(101) face of alpha-cristobalite SiO2 carrying 4.9 hydroxyls per square nanometre as single silanols, C atom (in C6H16HfN2; bonded to 2 H, N and C; one of 2 alike) of the adsorbed product of the step O-H* + O-Hf(NEtMe)3* → (O)2Hf(NEtMe)2* + HNEtMe (earlier: Hf(NEtMe)4 binds at O-H and loses NEtMe as HNEtMe), θ = 0.61 nm⁻²; r²SCAN on r²SCAN+rVV10 geometries (remark: the product may have lower forms); ground-state q_Bader(C): 0.41 e; net Bader charge of the core-ionized carbon atom, core-hole charge included: -0.75 e; gain in QTAIM electron population of the adsorbate due to the core hole (exaggerates the charge transfer): 0.11; spread of the C 1s initial-state shifts across like atoms (highest minus lowest): 0.16 eV
clean (-111) face of HfO2 in the monoclinic phase, C atom (in C3H8N; bonded to 3 H and N) of the adsorbed product of the step Hf(NEtMe)4 → Hf(NEtMe)3* + NEtMe*, θ = 0.76 nm⁻²; r²SCAN on r²SCAN+rVV10 geometries (remark: the product may have lower forms); ground-state q_Bader(C): 0.39 e; net Bader charge of the core-ionized carbon atom, core-hole charge included: -0.74 e; gain in QTAIM electron population of the adsorbate due to the core hole (exaggerates the charge transfer): 0.20
Ru(0001), with a quarter layer of O in hcp hollows (2×2), C atom (bonded to H, 2 C and Hf; one of 10 alike) of intact adsorbed HfCp2Me2, coverage 0.99 per nm²; r²SCAN on r²SCAN+rVV10 geometries (remark: at best metastable, as a reacted form is lower); ground-state q_Bader(C): -0.25 e; spread of the C 1s initial-state shifts across like atoms (highest minus lowest): 0.22 eV